1. Ta₂WCN₂ [Amm2]: MACE-MPA-0 (machine-learned potential) bulk modulus K 333 GPa
2. GeSi₂N₄ [P2₁/m], neutral vacancy on the N sublattice (V_N) (site 3 of 4), 28 atoms per supercell: RPBE (remark: doubtful) net magnetic moment of the simulation cell (spin only) 0.500 Bohr magnetons, largest local magnetic moment (spin contribution) 0.110 Bohr magnetons
3. InGaAsSb [P3m1], neutral Ga vacancy (next to 4 As), 32-atom cell, from the pure elements: PBE ΔE_f 2.54 eV
4. GeSiN2O [P21]: SevenNet-l3i5 (machine-learned potential) cell volume per atom 13.1 Å³/atom
5. magnesium mercury selenide MgHgSe₂ [R3m], (11-20)-oriented surface, 4.3 Å thick film: r²SCAN+D3(BJ) electron affinity (EA) 3.81 eV
6. (110)-oriented Heusler TiCo₂Sn surface [Fm-3m], 4.2 Å thick film: r2SCAN (remark: doubtful) magnetization M 0.22 μB per atom
7. 6R-CaSi2 [R-3m], neutral Si vacancy (site 1 of 2), 24-atom cell, Ca-rich: SevenNet-l3i5 (machine-learned potential) ΔE_f -0.05 eV
8. FeB-type TiSi [Pnma]: MACE-MPA-0 (machine-learned potential) E_f -0.77 eV per atom; vs experiment: formation enthalpy -39.2 kcal/mol (orthorhombic)